Calculated properties

Crystal & System & Functional & Remark & Energy of reaction of ½Cl$_{2}$ with the oxygen vacancy of charge 0 to give a filled site of charge +1 (Fermi level at the bottom of the conduction band, negative if energetically favourable) [eV] & Energy of reaction of ½Cl$_{2}$ with the oxygen vacancy of charge +2 to give a filled site of charge +1 (Fermi level at the bottom of the conduction band, negative if energetically favourable) [eV] \\
\hline
chlorine substituting for oxygen in amorphous InGaZnO$_{4}$ & averaged over sites & HSE06 & a learned potential made the glass; not checked against measurements & -1.71 & -1.81 \\